Within hybrid DFT (HSE06), a sheet of Bi3InSb2Te9 (remark: doubtful) is found to have an ionization energy of 5.5 eV. A neutral vacancy on the rhodium sublattice (VRh) in Fe4RhPt [F-43m] (24-atom cell) was studied in DFT (r2SCAN), where its density of states within about 0.4 eV of the Fermi energy equals 0.573 states/eV per atom, its spin polarization near the Fermi level equals -50.84 %, its net spin magnetic moment per cell equals 48.73 μB and its maximum atom-resolved spin moment equals 2.927 μB.